DFT results

L12 NbAl3 was studied in MACE-MPA-0 (machine-learned potential), where its average volume per atom equals 15.9 Å³/atom.

MgCo2AsP [Fmm2] was studied in MACE-MPA-0 (machine-learned potential), where its average volume per atom equals 13.9 Å³/atom.

Within PBEsol, LaScPd10Ge4 [C2/m] is found to have an average volume per atom of 16.7 Å³/atom.

Within MACE-MPA-0 (machine-learned potential), AgCo4MnSe8 [F-43m] is found to have an average volume per atom of 19.2 Å³/atom.

Au4Mg2SiGeS6Se2 [Cm] was studied in PBEsol (remark: doubtful: it relaxed to a cell whose proportions differ from the given one's by over 8%), where its average volume per atom equals 21.6 Å³/atom.

Cs4AsP5 [Cm] was studied in vdW-DF3-opt1, where its average volume per atom equals 34.8 Å³/atom.

SrCaMgP2 [Cmc21] was studied in r2SCAN+D3(BJ), where its average volume per atom equals 24.4 Å³/atom.

Rb2AuCuTe2 [C2/m] was studied in HSE06, where its average volume per atom equals 40.7 Å³/atom.

Within MS-B86bl, Sr2TaNbN2O4 [I4] is found to have an average volume per atom of 13.7 Å³/atom.

B4P3As [P3m1] was studied in HSE06, where its average volume per atom equals 12.0 Å³/atom.

ZrTi6Sn2Si2 [R3m] was studied in OFR2, where its average volume per atom equals 17.4 Å³/atom.

Rh3Pt7 [C2/m] was studied in PBEsol, where its average volume per atom equals 14.6 Å³/atom.

Within MACE-MPA-0 (machine-learned potential), Ru8SiGe7 [R3] is found to have an average volume per atom of 14.5 Å³/atom.

Within PET-OMat-S+D3(BJ) (machine-learned potential), Zn2Hg3SeTe4 [C2] is found to have an average volume per atom of 30.9 Å³/atom.

Ga4SiGeTe2 [I-4] was studied in PET-OMat-S+D3(BJ) (machine-learned potential), where its average volume per atom equals 26.2 Å³/atom.

UBi2O6 [P-3m1] was studied in CHGNet 0.3.0 (machine-learned potential), where its average volume per atom equals 14.2 Å³/atom.